Computed values

Crystal	Case	Theory	Remark	Result
thermal ALD of Ni2Si on Ni-terminated δ-Ni2Si(100) (axes b < a < c) from Ni(dmap)2, then Si3H8	doses: 10 Pa for 2 s then 100 Pa for 10 s, with 5 s purges, dmap: 1-dimethylamino-2-propoxide	a mean-field microkinetic model on r2SCAN+rVV10//rev-vdW-DF2 (worse than guessing on published processes)	this model missed its lab check; growth from the precursor alone may be false; the model has no sink for the precursor's carbon, so any that stays limits growth; saturation is unsure, as dense layers rebuild the surface; no growth of Ni2Si, with solid SiO2 favoured; that may be false, as this functional puts deposition too far uphill	net Ni growth per cycle at 100 °C 0.00 atoms/nm²; net Si growth per cycle at 100 °C 0.00 atoms/nm²; net Ni growth per cycle at 200 °C 0.00 atoms/nm²; net Si growth per cycle at 200 °C 0.00 atoms/nm²; net Ni growth per cycle at 300 °C 0.00 atoms/nm²; net Si growth per cycle at 300 °C 0.00 atoms/nm²
NiCl2/SiH4 thermal ALD of NiSi (NiCl2 dosed first) on Ni/Si-terminated NiSi(111)	doses: 10 Pa for 2 s then 100 Pa for 10 s, with 5 s purges	a mean-field microkinetic model on r2SCAN+rVV10//rev-vdW-DF2 (worse than guessing on published processes)	this model missed its lab check; growth from the precursor alone may be false; some by-products' volatility is assumed; self-limited growth, off the film's composition; the amount may depend on the film's assumed reach	net Ni growth per cycle at 300 °C 14 atoms/nm²; net Si growth per cycle at 300 °C 27 atoms/nm²; net Ni growth per cycle at 400 °C 26 atoms/nm²; net Si growth per cycle at 400 °C 51 atoms/nm²
thermal ALD of NiSi2 on Si-terminated NiSi2(111) from Ni(PF3)4, then SiH3CH3	doses: 10 Pa for 2 s then 100 Pa for 10 s, with 5 s purges	a mean-field microkinetic model on rev-vdW-DF2 (worse than guessing on published processes)	this model missed its lab check; saturation is unsure, as dense layers rebuild the surface; no growth of NiSi2, with solid C favoured; that may be false, as this functional puts deposition too far uphill	net Ni growth per cycle at 300 °C 0.00 atoms/nm²; net Si growth per cycle at 300 °C 0.00 atoms/nm²; net Ni growth per cycle at 400 °C 0.00 atoms/nm²; net Si growth per cycle at 400 °C 0.00 atoms/nm²